## Al(CH3)2Cl on the Al-terminated RuAl(100) surface with a precoverage of 2.5 EtCp per nm², cell cross-section 1.61 nm^2
rev-vdW-DF2 results
remark: the search may have missed a lower arrangement of the layer; a rough estimate, and no saddle
energy to press the molecule through the layer, relative to the gas: 0.24 eV

## Pt(CH2CHCH2)2 on the Si-terminated PtSi(011) surface (axes b < a < c) with a precoverage of 5.7 I per nm², cell cross-section 1.58 nm^2
r2SCAN+rVV10//rev-vdW-DF2 results
remark: a rough estimate, and no saddle
energy to press the molecule through the layer, relative to the gas: 0.99 eV